Q: What does r2SCAN+U give for a VMnLiF6(110) slab (#102) (F termination above 2 F)?
A: The local magnetic moment of the topmost Mn atoms is 4.18 μB and the local magnetic moment of the topmost V atoms is 1.46 μB.

Task: estimate the r2SCAN with HSE06 band edges result for a C dopant on a N site in Zn4P6N12S (#217).
Answer: ZPL energy for electron capture by the 0 charge state 3.31 eV, reorganization energy for electron capture by the q = 0 defect 0.78 eV, mean phonon energy ħω for electron capture at q = 0 97 meV, lower limit of the Huang-Rhys parameter for electron capture at q = 0 8.1, classical activation energy for non-radiative electron capture by a centre of charge 0 2.06 eV and emission peak energy for radiative electron capture in charge state 0 2.53 eV

Task: estimate the HSE result for migration of the La interstitial in fluorite-type calcium fluoride (q=+3).
Answer: energy barrier for three-dimensional migration 3.10 eV

Task: estimate the r²SCAN result for an IrGaS(011) slab (#31) (half a layer of Ga termination above S).
Answer: electron work function 4.25 eV

Task: estimate the r2SCAN+rVV10 result for a HgBa2S3(100) slab (#62) (Ba termination above S, from the bulk band edges).
Answer: electron affinity 3.01 eV

Q: What does r²SCAN give for the (100) surface of La3Ga (Pm-3m) (ending in half a plane of La over LaGa)?
A: The vertical relaxation of surface lanthanum (negative towards the centre of the slab) is -0.45 angstrom.

Task: estimate the r²SCAN result for a Ti–N defect pair (Ti_Zr–N_O) in monoclinic zirconia (remark: N_O–Ti_Zr(+5) may not be converged).
Answer: association energy for (N_O–Ti_Zr)^{5+} from N_O^{5+} + Ti_Zr^{0} (energy cost of separating the pair) 0.89 eV

Task: estimate the r²SCAN result for a neutral B vacancy defect in CeCo4B4-type Rh4YB4 (B-rich conditions).
Answer: energy of formation with atoms fixed at their unrelaxed positions 1.10 eV and change in net magnetic moment 0.0 μB

Task: estimate the r2SCAN with HSE06 band edges result for an Al dopant on a Be site in BeLiN (#14).
Answer: unpaired-electron count n_unp at a net charge of +1 0.00, unpaired-electron count n_unp at a net charge of 0 1 and unpaired-electron count n_unp at a net charge of -1 0.00

Task: estimate the r2SCAN+rVV10 with HSE06 band edges result for an Al dopant on a Sn site in SnCdCuAgSe4 (#82).
Answer: E(0/1-) - E_VBM 0.03 eV and E_CBM - E(0/1-) 0.58 eV

Q: What does r2SCAN+rVV10 with HSE06 band edges give for a Li dopant on a Pb site in beta-lead(II) oxide (under the most favorable growth conditions for the defect) (remark: further charges may be stable)?
A: The defect formation energy E^f for a mid-gap Fermi level is 0.60 eV.

Q: What does r²SCAN give for the (001) surface of CuAgZn2 (P4/mmm) (ending in Ag over Zn and, on the other side, ending in Zn over Cu)?
A: The γ_avg is 1.15 J/m2 and the average tensile surface stress (τ_11 + τ_22)/2 is 1.7 N/m.

Task: estimate the r²SCAN result for a Zr–Y defect pair (Zr_La–Y_La) in hexagonal lanthanum oxide.
Answer: association energy for (Y_La–Zr_La)^{1+} from Y_La^{0} + Zr_La^{1+} (energy cost of separating the pair) 0.09 eV and association energy for (Y_La–Zr_La)^{1-} from Y_La^{0} + Zr_La^{1-} (energy cost of separating the pair) 0.18 eV

Task: estimate the r²SCAN result for the (100) facet of Ca2V2O7 (calcium pyrovanadate) (#2) (O termination above O and O, from the bulk band edges).
Answer: valence band maximum below the vacuum level 7.40 eV

Q: What does r²SCAN give for a neutral Ga vacancy defect in Ga5MgSc4 (#123) (Wyck. 2h, x/a = 0.5, y/b = 0.5, z/c = 0.1, Ga-rich chemical potentials)?
A: The energy of formation with atoms fixed at their unrelaxed positions is 1.05 eV.

Q: What does r²SCAN give for the (0001) surface of CuIn (P6/mmm) (ending in Cu3In over 2 In)?
A: The electron work function is 4.36 eV.

Q: What does r2SCAN with HSE06 band edges give for Cd vacancy in Ba3CdTa2O9 (P-3m1) (in the growth that favours it most) (remark: further charges may be stable)?
A: The defect formation energy E^f for a mid-gap Fermi level is 0.25 eV.

Task: estimate the r2SCAN+rVV10 with HSE06 band edges result for a Zr dopant on a Pr site in PrCsS2 (#166) (remark: further charges may be stable).
Answer: E_ZPL (hole capture, initial charge 0) 2.67 eV, reorganization energy for hole capture by the q = 0 defect 0.33 eV, mean phonon energy ħω for hole capture at q = 0 31 meV, S (Huang–Rhys, lower bound) for h⁺ capture at q = 0 10.4, classical hole capture barrier (q = 0) 4.21 eV and luminescence peak if a centre of charge 0 captures a hole radiatively 2.34 eV

Task: estimate the r2SCAN with HSE06 band edges result for As on Si's site in Mg2SnSiP4 (I-4).
Answer: E_ZPL (hole capture, initial charge 0) 1.59 eV, reorganization energy for hole capture by the q = 0 defect 0.24 eV, mean phonon energy ħω for hole capture at q = 0 36 meV, S (Huang–Rhys, lower bound) for h⁺ capture at q = 0 6.5, classical hole capture barrier (q = 0) 1.94 eV and luminescence peak if a centre of charge 0 captures a hole radiatively 1.36 eV

Q: What does r2SCAN+rVV10 with HSE06 band edges give for a N dopant on a Te site in CuYCaTeSe2 (#63) (under the most favorable growth conditions for the defect)?
A: The defect formation energy E^f for a mid-gap Fermi level is 2.95 eV.

Task: estimate the r²SCAN result for Ga on Al's site next to Hf on Al's site in θ-Al2O3 (C2/m).
Answer: metastable E(1+/0) - E_VBM 4.66 eV and metastable E(0/1-) - E_VBM 4.33 eV

Q: What does HSE give for an oxygen divacancy (Vac_O–Vac_O) in sinoite (disilicon dinitride oxide) (remark: v_O–v_O(+4) may not be converged)?
A: The association energy for (Vac_O–Vac_O)^{4+} from Vac_O^{2+} + Vac_O^{2+} (energy cost of separating the pair) is -1.82 eV.

Q: What does r2SCAN with HSE06 band edges give for a C dopant on a N site in ordered In0.25Ga0.75N (#215) (in equilibrium with the competing phases the host would decompose into)?
A: The defect formation energy E^f for a mid-gap Fermi level is 3.15 eV.

Task: estimate the r²SCAN result for a vacancy–Sn defect pair (Vac_In–Sn_Ga) in InGaZnO4 (IGZO) (#10) (ordered alloy) (remark: Sn_Ga–v_In(+2) can rearrange into a lower defect; the host may rearrange around Sn_Ga–v_In(+2); a lower state of Sn_Ga–v_In(+2) may be missing; the host may rearrange around Sn_Ga–v_In(+1); Sn_Ga–v_In can rearrange into a lower defect).
Answer: E(2+/1+) - E_VBM -0.11 eV